First-principles data

formula; system; method; remark; result
α-cristobalite SiO2(101) surface with 4.9 single silanol groups per nm²; "C atom (in C2H7Si; bonded to 3 H and Si; one of 2 alike) of the adsorbed product of the step O-SiMe2(NMe2)* → O-SiHMe2* + MeN=CH2 (earlier: SiMe2(NMe2)2 binds at O-H and loses NMe2 as HNMe2), adsorbed at an areal density of 0.61/nm²"; HSE06 ΔSCF on r²SCAN+rVV10 geometries; "not checked against measurements; the product may have lower forms"; carbon 1s core-level shift (CLS) vs. the C atom with 3 H and one Si as nearest neighbours in the free SiMe2(NMe2)2 molecule 0.31 eV
clean m-HfO2(-111); C atom (bonded to 3 H and Al) of intact adsorbed AlMe2Cl, adsorbed at an areal density of 0.76/nm²; HSE06 ΔSCF on r²SCAN+rVV10 geometries; not checked against measurements; C 1s core-level shift with respect to C bound to 3 H and Al in gaseous dimethylaluminum chloride -1.44 eV
Si(111) surface with each outermost Si atom capped by one H atom; "C atom (in C5H9O2; bonded to 2 C and O) of reacted acetylacetone (enol) (turned into C5H9O2 (with H from the slab, on Si)), adsorbed at an areal density of 0.87/nm²"; r²SCAN ΔSCF on r²SCAN+rVV10 geometries; "not checked against measurements; other products may be lower"; "C 1s binding energy shift vs. gas-phase acetylacetone (reference C bonded to O and 2 C, bond lengths to non-H atoms 1.31, 1.38 and 1.49 Å) -2.09 eV; initial-state part of the C 1s shift (relative to C bonded to O and 2 C in gaseous Hacac, 1.31, 1.38 and 1.49 Å from its heavy neighbours) -0.80 eV; final-state (screening) part of the C 1s shift (relative to C bonded to O and 2 C in gaseous Hacac, 1.31, 1.38 and 1.49 Å from its heavy neighbours) -1.29 eV"
bare Cu(111); "C atom (bonded to 3 H and Al; one of 2 alike) of intact adsorbed AlMe3, coverage 1.14 per nm²"; PBEsol ΔSCF on r²SCAN+rVV10 geometries; not checked against measurements; C 1s CLS (reference: C bonded to 3 H and Al in TMAl gas, WF of the adsorbate-free surface added) -1.69 eV
pristine tungsten (110) substrate; "C atom (in C10H10Hf; bonded to H and 2 C, and to 2 W of the surface; one of 2 alike) of reacted HfCp2Me2 (split into C10H10Hf (on W) and 2 × CH3 (on W)), adsorbed at an areal density of 0.88/nm²"; PBEsol ΔSCF on r²SCAN+rVV10 geometries; "not checked against measurements; other products may be lower"; core-level C 1s binding-energy shift (relative to C bonded to H, 2 C and Hf in gaseous HfCp2Me2, after adding the adsorbate-free surface's work function) -0.55 eV
clean NiAl(110) slab; "C atom (bonded to H, N and C; one of 2 alike) of intact adsorbed pyridine, adsorbed at an areal density of 1.08/nm²"; RPBE ΔSCF on r²SCAN+rVV10 geometries; not checked against measurements; core-level C 1s binding-energy shift (relative to C bonded to H, N and C in gaseous pyridine, after adding the adsorbate-free surface's work function) -1.41 eV
Ru(0001), with a full layer of H in fcc hollows; "C atom (in C3H7O; bonded to H, O and 2 C) of reacted acetone (turned into C3H7O (with H from the slab, on Ru)), coverage 0.99 per nm²"; RPBE ΔSCF on r²SCAN+rVV10 geometries; "not checked against measurements; other products may be lower"; core-level C 1s binding-energy shift (relative to C bonded to O and 2 C in gaseous acetone, after adding the adsorbate-free surface's work function) -2.56 eV
O(2×1)/Mo(110) with threefold-hollow adsorption at θ_O = 0.5; C atom (bonded to 3 H and S) of intact adsorbed MeSH, adsorbed at an areal density of 0.89/nm²; PBEsol ΔSCF on r²SCAN+rVV10 geometries; "not checked against measurements; at best metastable, as a reacted form is lower"; core-level C 1s binding-energy shift (relative to C bonded to 3 H and S in gaseous MeSH, after adding the adsorbate-free surface's work function) -1.30 eV
Ge(100)-(2×1) with every dimer capped by one OH and one H, the OH groups aligned on one side of the row; "C atom (in C3H9Si; bonded to 3 H and Si; one of 3 alike) of reacted SiMe3Cl (split into C3H9Si (on O) and Cl (with no bond to the surface)), adsorbed at an areal density of 0.78/nm²"; PBEsol ΔSCF on r²SCAN+rVV10 geometries; "not checked against measurements; other products may be lower"; C 1s core-level shift with respect to C bound to 3 H and Si in gaseous trimethylchlorosilane -1.05 eV
bare, unpassivated (0001) surface of the α polymorph of Al2O3; "C atom (in C3H9Si; bonded to 3 H and Si; one of 3 alike) of the adsorbed product of the step SiMe3(NMe2) → SiMe3* + NMe2*, adsorbed at an areal density of 0.73/nm²"; PBEsol ΔSCF on r²SCAN+rVV10 geometries; "not checked against measurements; the product may have lower forms"; XPS chemical shift of C 1s with respect to C bonded to 3 H and one Si in gaseous (dimethylamino)trimethylsilane -1.53 eV
clean RuAl(110) slab; "C atom (bonded to 3 H and N, and to Ru of the surface; one of 4 alike) of intact adsorbed Ta(NMe2)5, adsorbed at an areal density of 1.00/nm²"; RPBE ΔSCF on r²SCAN+rVV10 geometries; "not checked against measurements; at best metastable, as a reacted form is lower"; C 1s CLS vs. C bonded to 3 H and N in gaseous pentakis(dimethylamido)tantalum(V), aligned to the vacuum level by adding the adsorbate-free slab's work function -0.85 eV
bare TiN(100); "C atom (bonded to 3 H and Si; one of 3 alike) of intact adsorbed SiMe3Cl, coverage 0.86 per nm²"; PBEsol ΔSCF on r²SCAN+rVV10 geometries; "not checked against measurements; at best metastable, as a reacted form is lower; the hole is probably overscreened in this small cell"; C 1s XPS chemical shift vs. C bonded to 3 H and Si in TMCS vapor with the work function of the adsorbate-free surface added -1.60 eV